With M06-SX, we obtain for Mg2Zn3SSe4 [No. 160] a calculated smallest direct gap of 2.833 eV.